Simulation summary

According to r2SCAN+U, EuCd$_2$I$_6$ [R$\bar{3}$m] has a mean combined spin moment of each Eu atom and the polarization it induces of 6.97 μB.